As measured, CdGeAs2 (I-42d) has a formation enthalpy of -64.8 kJ/mol. chalcopyrite cadmium germanium arsenide (I-42d) was studied in r²SCAN-L, where its formation energy equals -0.12 eV/atom.